Calculated properties

At the transition-state theory on HSE06-D3(BJ)//r²SCAN+rVV10 level, H2O adsorbed on a full inhibitor layer of butanethiol (bound by BuSH + OH* → C4H9S* + H2O; 5.7 per nm²) on OH-terminated wz-CoO(0001), 5.7 bridge-bonded OH per nm², a model for cobalt's native oxide (1.40 nm² cell, gas at 10 Pa) (remark: r2SCAN+rVV10 missed its lab check on layers' densities and losses; includes a rearrangement of the surface; may be too slow, as its settled product isn't used) shows a log10 of the equilibrium fractional coverage by the intact molecule, ignoring reactions (250 °C) of -11.4.
According to optB88-vdW//r²SCAN+rVV10, an inhibitor layer of 1,2-ethanedithiol (bound by ethanedithiol → C2H5S2* + ½ H2) on clean W(110) (1.48 nm² cell) (remark: r2SCAN+rVV10 missed its lab check on layers' densities and losses; a denser layer of further products may form) has a saturation coverage (until sites run out or further molecules gain over 2.0 eV less than the first) of 3.4 molecules per nm².
According to transition-state theory on optB88-vdW//r²SCAN+rVV10, the reaction Al(iBu)3 → AlC8H18* + C4H8* + H* (in which further bonds part too; Al(iBu)3 = triisobutylaluminium) on clean Cu(111) (1.48 nm² cell, gas at 10 Pa) (remark: r2SCAN+rVV10 missed its lab check on sticking probabilities; a lower path may exist; other bonds change too) has a log10 of the reverse rate constant in s⁻¹ (250 °C) of 1.6.
According to optB88-vdW//r²SCAN+rVV10, the reaction Mo(CO)6 → Mo(CO)5* + CO* at a full inhibitor layer of 1,3-dimethylimidazol-2-ylidene (bound by IMe → C5H7N2* + ½ H2; 3.4 per nm²), less one molecule per cell, on clean TiN(100) surface (1.78 nm² cell) (remark: not checked against measurements) has a reaction energy (from the separated reactants to the adsorbed products) of -0.98 eV.
At the rev-vdW-DF2//r²SCAN+rVV10 level, tetrakis(ethylmethylamido)hafnium adsorbed on hydroxylated α-cristobalite SiO2(101) (4.9 single silanols/nm²) (1.63 nm² cell) (remark: not checked against measurements) shows a molecular adsorption energy (negative if bound) of -1.08 eV.
At the HSE06-D3(BJ)//r²SCAN+rVV10 level, tricarbonyl(trimethylenemethane)ruthenium adsorbed on a full inhibitor layer of butylphosphonic acid (bound by BuPO3H2 + OH* → PC4H10O3* + H2O; 3.4 per nm²), less one molecule per cell, on amorphous MoO3 with 4.1 OH per nm² (a model of molybdenum's native oxide) (1.46 nm² cell) (remark: not checked against measurements; a structure isn't fully relaxed; one patch of a glass that a learned potential made; the reference layer relaxed to a lower form) shows a molecular adsorption energy (negative if bound) of -0.60 eV.
According to r²SCAN+rVV10, the reaction O-H* + MoO2Cl2 → O-MoO2Cl* + HCl at a full inhibitor layer of bis(dimethylamino)dimethylsilane (bound by SiMe2(NMe2)2 + H* → SiC4H12N* + C2H7N; 1.7 per nm²), less one molecule per cell, on amorphous HfO2 with 6.7 OH/nm² (1.19 nm² cell) (remark: not checked against measurements; one patch of a glass that a learned potential made) has a reaction energy (from the separated reactants to the adsorbed products) of -1.08 eV and a reaction energy (from the separated reactants to the separated products) of -0.55 eV.
According to optB88-vdW//r²SCAN+rVV10, the reaction Rh(acac)3 → Rh(acac)2* + acac* (Rh(acac)3 = tris(acetylacetonato)rhodium) on clean Ru(0001) (1.57 nm² cell) (remark: r2SCAN+rVV10 missed its lab check on barriers; from a constrained structure, not a true saddle) has a transition-state energy (relative to the separated reactants) of -2.53 eV.
At the transition-state theory on rev-vdW-DF2//r²SCAN+rVV10 (no better than guessing on published processes) level, the initial uptake of tetrakis(dimethylamido)hafnium with no inhibitor on bare RuO2(110) versus amorphous HfO2 with 6.7 OH per nm² (precursor at 10 Pa) (remark: this method missed its lab check on sticking probabilities; first steps on ideal surfaces, not a film's selectivity; one patch of a glass that a learned potential made; this approach missed its lab check on selectivity; uptake on RuO2(110) may be too high) shows a log10 of the uptake rate on RuO2(110) over that on HfO2 (150 °C) of 0.0, a log10 of the uptake rate on RuO2(110) over that on HfO2 (250 °C) of 0.0 and a log10 of the uptake rate on RuO2(110) over that on HfO2 (350 °C) of 0.2.
According to rev-vdW-DF2//r²SCAN+rVV10, the reaction [C6H6N]* + MoF6 → F* + [C6H6N]MoF5* at a full inhibitor layer of aniline (bound by aniline → C6H6N* + ½ H2; 2.6 per nm²) on bare Mo(110) (1.54 nm² cell) (remark: not checked against measurements; the adsorbed precursor is ionized, so this holds only at about one per cell) has an activation barrier (from the adsorbed state) of 0.87 eV.
At the ωB97M-V//r²SCAN+rVV10 level, the reaction MoH2(C5H5)* + H2 → MoH3* + CpH on Si(100)-(2×1), with one H on each dimer atom, carrying the product of Si-H* + MoCp2H2 → Si-MoH2(C5H5)* + CpH (1.18 nm² cell) (remark: not checked against measurements; a barrierless path may exist; a higher saddle may lie on the way; the precursor's own reaction is doubtful; the saddle covers only part of the step) shows an activation barrier (from the adsorbed state) of 1.64 eV and a transition-state energy (relative to the separated reactants) of 1.59 eV.
According to transition-state theory on optB88-vdW//r²SCAN+rVV10, H2 adsorbed on β-Si3N4(0001) with 6.0 OH and 6.0 NH per nm², carrying the product of O-H* + Ru(PhEt)(Et-chd) → O-Ru(PhEt)(Et-chd·H)* (1.50 nm² cell) (remark: not checked against measurements; the slab has a lower form) has a Arrhenius activation energy of molecular desorption (250 °C) of 0.04 eV, a log10 of the rate constant of molecular desorption in s⁻¹ (150 °C) of 12.3, a log10 of the rate constant of molecular desorption in s⁻¹ (250 °C) of 12.4, a log10 of the rate constant of molecular desorption in s⁻¹ (350 °C) of 12.4 and a log10 of the rate constant of molecular desorption in s⁻¹ (450 °C) of 12.5.